Task: estimate the scalar-relativistic r2SCAN result for a free pair of neutral rhenium and osmium atoms (lowest electronic state found).
Answer: energy of the next electron configuration found above the lowest (1 Å apart) 0.05 eV, energy of the next electron configuration found above the lowest (1.1 Å apart) 0.03 eV, energy of the next electron configuration found above the lowest (1.2 Å apart) 0.01 eV, energy of the next electron configuration found above the lowest (1.3 Å apart) 0.52 eV, energy of the next electron configuration found above the lowest (1.4 Å apart) 0.71 eV and energy of the next electron configuration found above the lowest (1.5 Å apart) 0.77 eV